formation of CH3O* and H* from CH3OH* on the Mo(110) slab with Cp preadsorbed at a surface density of 2.3 nm⁻², simulation cell of 1.75 nm² in the surface plane / optB88-vdW//rev-vdW-DF2 (remark: not checked against measurements) / reaction energy at infinite separation of the adsorbed species -1.52 eV
reaction Ru(chd)(CO)2* → Ru(CO)2* + chd* on Ru(0001), chd: 1,3-cyclohexadiene / rev-vdW-DF2 (remark: this method puts whole depositions too far uphill) / reaction energy at infinite separation of the adsorbed species -0.16 eV
the reaction CCNH2* → CNH2* + C* on Co(0001) / rev-vdW-DF2 (remark: not checked against measurements) / reaction energy at infinite separation of the adsorbed species 0.13 eV
clean (001) surface of silicon with 2×1 periodicity, reaction Si2H6(g) → Si2H5* + H* (dissociative adsorption) at facing atoms of two dimer rows (bare Si and bare Si), 2.36 nm² slab cell / r²SCAN+rVV10 (remark: not checked against measurements; a state with two lone dangling bonds may have a lower, spin-polarized form) / overall reaction energy, from the separated reactants to the product -2.36 eV
methyl-functionalized amorphous SiO2 (model of SiOCH) with 2.8 Si-CH3/nm² and 1.4 OH/nm², reaction PH3 → PH2* + H* (with the H going to the surface's O, opening one of the surface's Si-O bonds), lateral cell area: 1.45 nm² / r²SCAN+rVV10 (remark: not checked against measurements; one patch of a glass that a learned potential made; the slab may have a lower form) / reaction energy with the products still adsorbed, referenced to the separated reactants 1.39 eV
clean Rh(111), reaction W(CO)5* → W(CO)4* + CO* (further dissociation; following W(CO)6 → W(CO)5* + CO*; the grafted W is bonded to four Rh of the surface), 0.99 nm² slab cell / rev-vdW-DF2//r²SCAN+rVV10 (remark: not checked against measurements; its electronic state is in doubt; r2SCAN+rVV10's magnetism here may be an artefact; the reference surface isn't in its lowest form) / ΔE_rxn -0.63 eV
Cl-covered W(110) (0.9 Cl atoms per nm² on the terrace), etch step *WO2Cl + *Cl → WO2Cl2(g) (the W is an adatom, and takes Cl from the terrace), lateral cell area of 1.13 nm² / r²SCAN+rVV10 (remark: not checked against measurements) / ΔE_rxn including desorption of the products 5.28 eV / reaction energy to the adsorbed products, before desorption 0.72 eV / energy of the desorbed gaseous product relative to its adsorbed state 4.56 eV
CH3CH2CH3(ads) → CH3CH2CH2(ads) + H(ads) on CoAl(110) with mixed Al/Co termination / optB88-vdW//rev-vdW-DF2 (remark: not checked against measurements) / reaction energy at infinite separation of the adsorbed species -0.06 eV
reaction CO* → C* + O* on Ni/Si-terminated NiSi(111) precovered with 13.0 Si per nm², simulation cell of 1.16 nm² in the surface plane / optB88-vdW//rev-vdW-DF2 (remark: not checked against measurements; the surface itself rearranges) / reaction energy at infinite separation of the adsorbed species -1.60 eV
a-Al2O3, reaction Al-O + H2 → Al-H + H-O of one molecule with one Al-O bond, one typical bond, r = 1.78 Å, θ(Al–O–Al) = 129°/136° to it, nearest neighbors of attacked Al: 5 O, of leaving O: 3 Al / r²SCAN on r²SCAN+rVV10 geometries (remark: the same calculation in r2SCAN+rVV10 missed its lab check on reaction energies; a learned potential made the glass; other bonds change too; the search is unsure in glasses with a metal; the attacked bond doesn't fully break) / ΔE_rxn (vs. free molecule + empty glass, negative = favourable) 1.92 eV
reaction HBr* → Br* + H* on Si-terminated ZrSi2(021) (axes c < a < b) / RPBE//rev-vdW-DF2 (remark: not checked against measurements) / reaction energy at infinite separation of the adsorbed species -1.89 eV
amorphous Ta2O5 with 4.7 OH/nm², reaction Ru(acac)3 → Ru(acac)2* + acac* (Ru(acac)3 = tris(acetylacetonato)ruthenium), lateral cell area: 1.27 nm² / optB88-vdW//r²SCAN+rVV10 (remark: not checked against measurements; one patch of a glass that a learned potential made; other bonds change too; the slab has a lower form) / ΔE, separated reactants → adsorbed products, annealed surface -0.21 eV
fluorinated monoclinic HfO2(-111), with 18.3 F per nm², ligand transfer F* + AlCl(CH3)2 → Cl* + AlF(CH3)2, which hands Cl to a top Hf atom (originally bonded to 5 F and 3 O), 1.31 nm² cell / RPBE//r²SCAN+rVV10 (remark: not checked against measurements; the ligand ends on another atom; the starting site has a lower form; the surface is metastable, as it has a lower form) / E_rxn, isolated reactants to isolated products 0.25 eV / energy of the desorbed gaseous product relative to its adsorbed state -0.33 eV
reaction Ti(CH3CH(CH3)O)(CH3C(CH3)O)* → Ti(CH3CH(CH3)O)* + CH3C(CH3)O* on Al-terminated Al3Ti(110) / r²SCAN+rVV10//rev-vdW-DF2 (remark: this method puts whole depositions too far uphill; may include the slab's own magnetism; the program warned about an electronic state) / reaction energy at infinite separation of the adsorbed species 1.04 eV
CH2CH* dissociation into CH2* and CH* on the N/Ti-terminated TiN(100) surface / RPBE//rev-vdW-DF2 (remark: not checked against measurements) / reaction energy at infinite separation of the adsorbed species 2.15 eV
fragmentation of surface-bound CNH into surface-bound NH and a carbon adatom on the (001) face of beta-Mo2N terminated by molybdenum and nitrogen / r²SCAN+rVV10//rev-vdW-DF2 (remark: not checked against measurements; the program warned about an electronic state) / reaction energy at infinite separation of the adsorbed species -1.12 eV